1. SrAcFePaO₆ [Pc]: r2SCAN+U (remark: the magnetic order is undecided) largest atomic magnetic moment 3.46 μ_B, spontaneous magnetization 0.00 T, magnetic energy difference ΔE = E_other − E_FM (lowest-energy other order) 0.0 meV per magnetic atom
2. nickel iron oxide (Ni₃Fe₃O₈) [Imma]: r2SCAN+U largest atomic magnetic moment 3.88 μ_B, spontaneous magnetization 0.00 T, modulus of the electron spin polarization P(E_F) 100 %, magnetic energy difference ΔE = E_other − E_FM (lowest-energy other order) -148 meV per magnetic atom
3. vanadium molybdenum selenide (V₂MoSe₆) [P-3m1]: r2SCAN+rVV10 (remark: the magnetic order is undecided) largest atomic magnetic moment 1.04 μ_B, spontaneous magnetization 0.00 T, magnetic energy difference ΔE = E_other − E_FM (lowest-energy other order) -2 meV per magnetic atom
4. indium tungsten oxide (In₂WO₃) [Pmmm]: DFT-r2SCAN largest atomic magnetic moment 0.32 μ_B, spontaneous magnetization 0.00 T, modulus of the electron spin polarization P(E_F) 0.00 %, magnetic energy difference ΔE = E_other − E_FM (lowest-energy other order) -12 meV per magnetic atom
5. Re(NH₃)₂O(OH)₂ [P1]: r2SCAN+rVV10 (remark: the magnetic order is undecided) largest atomic magnetic moment 0.90 μ_B, spontaneous magnetization 0.00 T
6. NbOF [P2/m]: DFT-HSE06 (remark: the magnetic order is undecided) largest atomic magnetic moment 0.50 μ_B, spontaneous magnetization 0.00 T, magnetic energy difference ΔE = E_other − E_FM (lowest-energy other order) -3 meV per magnetic atom
7. Cr2SnBi4 [P4/mmm]: r2SCAN+rVV10 largest atomic magnetic moment 3.82 μ_B, spontaneous magnetization 0.00 T, modulus of the electron spin polarization P(E_F) 0.00 %, magnetic energy difference ΔE = E_other − E_FM (lowest-energy other order) -75 meV per magnetic atom
8. Co-Pd-Pt-Be compound Co₄Pd₆Pt₄Be [I4/mmm]: DFT-r2SCAN largest atomic magnetic moment 2.16 μ_B, spontaneous magnetization 0.57 T, modulus of the electron spin polarization P(E_F) 48 %, magnetic energy difference ΔE = E_other − E_FM (lowest-energy other order) 9 meV per magnetic atom
9. manganese scandium oxide (Mn₃ScO₆) [P1]: DFT-r2SCAN largest atomic magnetic moment 3.31 μ_B, spontaneous magnetization 0.00 T, magnetic energy difference ΔE = E_other − E_FM (lowest-energy other order) -10 meV per magnetic atom
10. titanium manganese gold phosphide (TiMnAuP) [P2₁/m]: r2SCAN+rVV10 (remark: the magnetic order is undecided) largest atomic magnetic moment 4.18 μ_B, spontaneous magnetization 0.45 T, modulus of the electron spin polarization P(E_F) 29 %, magnetic energy difference ΔE = E_other − E_FM (lowest-energy other order) 0.0 meV per magnetic atom
11. iron molybdenum oxide (Fe₁₁Mo₆O₃₂) [P-42m]: r2SCAN+U (remark: the magnetic order is undecided) largest atomic magnetic moment 3.92 μ_B, spontaneous magnetization 0.25 T
12. La2Re3O9 [P63/m]: DFT-HSE06 largest atomic magnetic moment 1.34 μ_B, spontaneous magnetization 0.00 T, magnetic energy difference ΔE = E_other − E_FM (lowest-energy other order) -131 meV per magnetic atom